r²SCAN+SOC predicts that HfZr3W4Ag4 [I4mm] (remark: doubtful: it includes the strain energy of another functional's geometry) has a mixing enthalpy with respect to P4/nmm HfWAg and P4/nmm ZrWAg of 5.541 meV per atom.